According to PBEsol (partly with r2SCAN force constants) + T-matrix and Boltzmann transport, a Sr-on-C substitution in beta-carborundum (net charge +4 per defect, number density 1 x 10^20/cm^3, scattering by free charge carriers excluded) (remark: the same calculation in r2SCAN missed its lab check on dopants that give free carriers; the defect's scattering is probably a little low; from a small supercell, whose images affect the defect strongly; rough, as an atom is too loosely held to be harmonic) has a κ_lat(200 K) of 204 W m-1 K-1, a κ_lat(400 K) of 133 W m-1 K-1 and a κ_lat(600 K) of 100 W m-1 K-1.